First-principles data

crystal & space group & case & method & remark & result \\
\hline
SrBe3O4 & P-62c & point defect Pr_Sr, defect formation energy minimized over growth conditions & r2SCAN with HSE06 band edges & further charges may be stable & defect formation energy of the +1 charge state for EF at the valence band edge -3.96 eV; defect formation energy of the -1 charge state for EF at the valence band edge 6.51 eV \\
Cs2GeCl6 & Fm-3m & point defect As_Ge & r2SCAN+rVV10 with HSE06 band edges & - & (+/0) level relative to the valence band maximum 1.26 eV; donor ionization energy (+/0) 2.20 eV; acceptor ionization energy (0/-) 2.23 eV; (0/-) level's depth below the conduction band minimum 1.24 eV \\
TiVN2 & P4/mmm & (1 1 0) surface plane, TiVN2-terminated, with TiVN2 beneath & r2SCAN meta-GGA & - & surface formation energy 1.52 J/m^2 \\
LaRh3Si2 & Imma & (0 1 0) surface plane, LaRh-terminated, with Si beneath & r2SCAN meta-GGA & - & vacuum work function 3.62 eV \\
Cs2NaInF6 & Fm-3m & (111) surface, ending in half a plane of Na over CsF3, from the bulk band edges & HSE06 hybrid DFT & - & VBM depth below vacuum 8.08 eV \\
half-Heusler ZrCoBi & - & point defect Sn_Bi, defect formation energy minimized over growth conditions & r2SCAN with HSE06 band edges & - & defect formation energy at mid-gap -0.19 eV \\
SrLaCu2 & R3m & - & r2SCAN+rVV10 & - & monolayer strain on release from the crystal 0.0 %; bulk interlayer spacing 7.43 Å; minimum interatomic separation between neighbouring layers 4.32 Å \\
Cu2InBSe4 & I-4 & Sn on In's site & r2SCAN with HSE06 band edges & - & (+/0) level relative to the valence band maximum 1.14 eV; donor ionization energy (+/0) 0.57 eV; acceptor ionization energy (0/-) 1.48 eV; (0/-) level's depth below the conduction band minimum 0.24 eV \\
2H-WSe2 & P63/mmc & Re on W's site next to a vacancy of W & HSE06 hybrid DFT & at or just beyond a band edge in HSE06 & (+/0) level relative to the valence band maximum -0.01 eV; donor ionization energy (+/0) 1.46 eV; (2-/3-) level relative to the valence band maximum 1.48 eV; (2-/3-) level's depth below the conduction band minimum -0.03 eV \\
AgMg2InS4 & I-42m & point defect Li_Mg, defect formation energy minimized over growth conditions & r2SCAN with HSE06 band edges & further charges may be stable & defect formation energy at mid-gap 0.37 eV \\
BaGaAlTe4 & P4/nbm & point defect Si_Ga & r2SCAN+rVV10 with HSE06 band edges & - & number of unpaired electrons in the +1 charge state 0.00; number of unpaired electrons in the 0 charge state 1 \\
Rb5LiO2Te & P4/mmm & O vacancy & DD-RSH-CAM & further charges may be stable & (2+/+) level relative to the valence band maximum 1.10 eV; (2+/+) level's depth below the conduction band minimum 2.50 eV; (+/0) level relative to the valence band maximum 2.54 eV; donor ionization energy (+/0) 1.07 eV \\
Mn3Sn2Ge & P6/mmm & (10-11) surface plane, terminated by a half layer of Mn, with Sn beneath & r2SCAN meta-GGA & - & Mn surface-atom displacement along the outward normal, referenced to the slab center -0.04 Å \\
ZrBe2 & P6/mmm & isolated Mn solute atom & r2SCAN meta-GGA & it replaces Be; Another defect let the crystal relax to a form that is 5 meV per atom lower, so the crystal may be unstable, though in a metal so small a gain may come from the sampling of k-points & dissolution enthalpy under solute-saturated conditions 0.78 eV; change in volume on solute incorporation 5.5 Å³ per solute atom; μ_solute 2.9 μB \\
Cu2MgSiTe3S & Cm & point defect F_Te, Wyckoff position 4b at (0.13, 0.24, 0.74) & r2SCAN+rVV10 with HSE06 band edges & - & (+/-) level relative to the valence band maximum 0.87 eV; (+/-) level's depth below the conduction band minimum 0.85 eV \\
BaRhIn3 & Cmmm & (1 1 0) surface plane, In-terminated, with In and Ba beneath and, on the other side, In-terminated, with Ba beneath & r2SCAN meta-GGA & - & mean surface energy γ 0.85 J/m^2; mean tensile surface stress τ (in-plane average) 0.2 N/m \\
Ca6GaN5 & P63/mcm & Mg on Ga's site & r2SCAN with HSE06 band edges & further charges may be stable & emission bandwidth at 300 K for electron capture by a center of charge 0 0.44 eV \\
ZnAl2Se2S2 & C2 & (1 0 0) surface plane, terminated by Se (out of SeS), with S (out of SeS) and ZnAl2 beneath & r2SCAN meta-GGA & - & energy of occupied surface states above the valence band maximum 0.98 eV; average surface stress (fxx + fyy)/2 (positive in tension) 0.0 N/m \\
clinopyroxene MgGeO3 & C2/c & F on O's site, site 8f at 0.12 0.26 0.12, in the growth that favours it most & r2SCAN with HSE06 band edges & - & defect formation energy of the +1 charge state for EF at the valence band edge -1.85 eV; defect formation energy of the 0 charge state for EF at the valence band edge 1.87 eV; defect formation energy of the -1 charge state for EF at the valence band edge 5.64 eV \\
beta-AlF3 & - & point defect Si_Al, crystallographic site 8d, x/a = 0.25, y/b = 0.25, z/c = 0 & HSE06 hybrid DFT & - & (+/-) level relative to the valence band maximum 8.53 eV; (+/-) level's depth below the conduction band minimum 1.72 eV \\
ZnIn2SnSb4 & I-42m & (0 0 1) surface plane, terminated by a half layer of Sb, with 2 In beneath, from the bulk band edges & r2SCAN+rVV10 & - & electron affinity χ 4.49 eV \\
wurtzite ZnO & P63mc & Mn on Zn's site & HSE06 hybrid DFT & - & ZPL (e⁻ capture at q = +1) 1.49 eV; relaxation energy for electron capture in charge state +1 1.25 eV; mean energy of the phonons coupled to electron capture by a center of charge +1 71 meV; lower bound on the electron–phonon coupling strength (Huang–Rhys S) for electron capture at defect charge +1 17.6; classical barrier height Eb for radiationless electron capture at defect charge +1 0.01 eV \\
Ca3Ga2N4 & C2/c & - & r2SCAN meta-GGA & - & cell volume per atom 13.6 Å3/atom \\
TlAgS & Pnma & (1 0 0) surface plane, terminated by a half layer of Tl, with S beneath & r2SCAN meta-GGA & - & surface formation energy 0.22 J/m^2 \\
Hg2CdZnS4 & I-42m & neutral S vacancy, S-rich & r2SCAN meta-GGA & - & E_f 1.82 eV \\
ZrP2O7 & Pnnm & Al on Zr's site & r2SCAN with HSE06 band edges & further charges may be stable; The perfect crystal gains by a distortion that a defect or a carrier set off in another calculation, so it is probably unstable at 0 K, and these numbers are for the undistorted form & ZPL (e⁻ capture at q = 0) 4.12 eV; relaxation energy for electron capture in charge state 0 1.70 eV; mean energy of the phonons coupled to electron capture by a center of charge 0 87 meV; classical barrier height Eb for radiationless electron capture at defect charge 0 0.86 eV; Eem (radiative e⁻ capture, initial charge 0) 2.42 eV; emission bandwidth at 300 K for electron capture by a center of charge 0 0.94 eV \\
Pb2Bi2Te5 & P-3m1 & (10-11) surface plane, Te-terminated, with Te and Te beneath and, on the other side, Te-terminated, with Te and Pb beneath & r2SCAN+rVV10 & - & mean surface energy γ 0.55 J/m^2; mean tensile surface stress τ (in-plane average) 0.8 N/m \\
CaTi5O11 & Pnma & (0 1 0) surface plane, O-terminated, with O and Ti2O beneath, from the bulk band edges & r2SCAN meta-GGA & - & VBM depth below vacuum 7.17 eV \\
Ca2Zr7O16 & R-3 & point defect V_O^×, O-rich growth conditions, 6c site at fractional coordinates (0, 0, 0.42) & r2SCAN meta-GGA & - & unrelaxed defect formation energy 6.25 eV; Δμ_tot 0.0 μB \\
zincblende Si0.5Ge0.5 & - & Sb_Si-P_Si complex, chemically ordered alloy & HSE06 hybrid DFT & at or just beyond a band edge in HSE06 & (+/0) level relative to the valence band maximum 1.18 eV; donor ionization energy (+/0) -0.09 eV \\
Ir2ZnB2 & I4/mmm & (1 0 3) surface plane, B-terminated, with Ir beneath & r2SCAN meta-GGA & - & B surface-atom displacement along the outward normal, referenced to the slab center -0.29 Å \\
PdSeO3 & C2/m & point defect Cl_O, crystallographic site 4i, (x, y, z) = (0.11, 0, 0.87) & DD-RSH-CAM & - & (+/0) level relative to the valence band maximum 2.06 eV; donor ionization energy (+/0) 1.67 eV \\